Simulation summary

| Compound | System | Functional | Remark | Result |
|---|---|---|---|---|
| AlN(10-10) surface with one NH2 bonded to each topmost Al atom and one H to each topmost N atom | reaction N-AlCl2* + NH2 → N-AlCl(NH2)* + Cl (ligand's substitution by a radical; following N-H* + AlCl3 → N-AlCl2* + HCl; the grafted Al is bonded to one N and two NH2 of the surface), simulation cell of area 0.93 nm² | HSE06-D3(BJ)//r²SCAN+rVV10 | not checked against measurements; a barrierless path may exist | energy barrier relative to the adsorbed reactants 0.53 eV; energy of the activated complex with the isolated reactants taken as zero 0.29 eV; reverse activation energy relative to the adsorbed products 0.78 eV; overall energy barrier including desorption (largest rise from any state to a subsequent one) 1.30 eV |
| wurtzite BeO | Ag_{i} defect | G0W0 from r²SCAN + r²SCAN relaxation energies | a lower state may be missing; less sure for a partly filled d or f shell; the carriers may be the host's own; an unsure finite-size correction; the host's gap may be too narrow; not converged with the cell's size; not checked against measurements | trap level Et − Ev (2+/+) 2.24 eV |